With r2SCAN+rVV10, we obtain for single Pb atom on freestanding pristine monolayer GaS (where it lands) a Bader effective charge of Pb, positive for electron loss of 0.14 e, a m$_{Hirshfeld}$(Pb) of 1.57 Bohr magnetons, a total spin moment of the cell of 2 Bohr magnetons and a distance of closest approach between Pb and S atoms of 2.75 Å.
With DFT (r2SCAN), we obtain for Pb_i in a-SiCN:H ([H] = 39 at.%) (charge 0, mean over cells) (remark: the glass is a bond-switching model) a Bader charge of Pb in the initial state of the migration of 0.83 e, a total magnetic moment in the initial state of migration of 0 Bohr magnetons, a shortest interatomic distance to Pb in the initial state of migration of 2.13 Å and a strain energy of the glass in the initial state of migration of 3.76 eV.
With r2SCAN+rVV10, we obtain for one Pb atom on free-standing monolayer 1H-WSe2 with one Se vacancy in the upper face (where it lands from above) a Bader effective charge of Pb, positive for electron loss of 0.43 e, a m$_{Hirshfeld}$(Pb) of 0.30 Bohr magnetons, a total spin moment of the cell of 2 Bohr magnetons and a distance of closest approach between Pb and W atoms of 3.05 Å.
Calculations on substitutional Pb on the Si site at the (4,2) single Shockley stacking fault on the (0001) plane in CSi [P6$_3$mc] (6H polytype, Zhdanov numbers counted towards the Si face, charge 0) with DFT (r2SCAN) yield a Bader charge of Pb at the site nearest the fault plane of 1.16 e, a shortest interatomic distance from Pb at the site adjacent to the fault plane (closest site) of 2.148 Å, a lead Bader net charge away from the fault (bulk-like site) of 1.16 e, a distance between Pb and its closest neighboring atom, far from the fault of 2.151 Å and a defect relaxation volume away from the fault, in the bulk-like region of 12.4 Å3.
With r2SCAN+rVV10, we obtain for single Pb atom on free-standing monolayer 1H-WS$_2$ with a single W vacancy (where it lands) a Bader effective charge of Pb, positive for electron loss of 1.03 e, a m$_{Hirshfeld}$(Pb) of 0.02 Bohr magnetons, a total spin moment of the cell of 2 Bohr magnetons and a distance of closest approach between Pb and S atoms of 2.59 Å.
With DFT (r2SCAN), we obtain for Pb substituting for Cu at the unstable stacking fault for 1/6[11-2] slip on (111) in Cu [Fm-3m] a Bader charge of Pb at the site nearest the fault plane of 0.13 e, a shortest interatomic distance from Pb at the site adjacent to the fault plane (closest site) of 2.614 Å, a lead Bader net charge away from the fault (bulk-like site) of 0.12 e, a distance between Pb and its closest neighboring atom, far from the fault of 2.632 Å and a defect relaxation volume away from the fault, in the bulk-like region of 14.3 Å3.
With DFT (r2SCAN), we obtain for a single Pb impurity in porous organosilicate glass (SiCOH) with methyl groups numbering two-thirds of the Si atoms (charge 0, mean over cells' lowest sites) (remark: the glass is a bond-switching model) a Bader effective charge of Pb, positive for electron loss of 0.86 e and a total spin moment of the cell of 0 Bohr magnetons.
With r2SCAN+rVV10, we obtain for one Pb atom on free-standing monolayer 1H-MoS2 with two neighbouring S vacancies in the upper face (where it lands from above) a Bader effective charge of Pb, positive for electron loss of 0.56 e, a m$_{Hirshfeld}$(Pb) of 0.24 Bohr magnetons, a total spin moment of the cell of 2 Bohr magnetons and a distance of closest approach between Pb and Mo atoms of 3.04 Å.
Calculations on lead on a ruthenium site at an I1-type (0001) stacking fault in Ru [P6$_3$/mmc] with DFT (r2SCAN) yield a Bader charge of Pb at the site nearest the fault plane of 0.31 e, a shortest interatomic distance from Pb at the site adjacent to the fault plane (closest site) of 2.758 Å, a lead Bader net charge away from the fault (bulk-like site) of 0.34 e, a distance between Pb and its closest neighboring atom, far from the fault of 2.736 Å and a defect relaxation volume away from the fault, in the bulk-like region of 8.3 Å3.
Calculations on interstitial Pb in amorphous InGaZnO$_4$ (charge +4, mean over cells' lowest sites) with DFT (r2SCAN) (remark: a learned potential made the glass) yield a Bader effective charge of Pb, positive for electron loss of 2.11 e and a total spin moment of the cell of 0 Bohr magnetons.
Calculations on Pb substituting for Rh at the unstable stacking fault for 1/6[11-2] slip on (111) in Rh [Fm-3m] with DFT (r2SCAN) yield a Bader charge of Pb at the site nearest the fault plane of 0.58 e, a shortest interatomic distance from Pb at the site adjacent to the fault plane (closest site) of 2.708 Å, a lead Bader net charge away from the fault (bulk-like site) of 0.60 e, a distance between Pb and its closest neighboring atom, far from the fault of 2.748 Å and a defect relaxation volume away from the fault, in the bulk-like region of 8.1 Å3.
With r2SCAN+rVV10, we obtain for single Pb atom on freestanding monolayer h-BN with one B vacancy (where it lands) a Bader effective charge of Pb, positive for electron loss of 1.14 e, a m$_{Hirshfeld}$(Pb) of 0.00 Bohr magnetons, a total spin moment of the cell of 1 Bohr magnetons and a distance of closest approach between Pb and N atoms of 2.19 Å.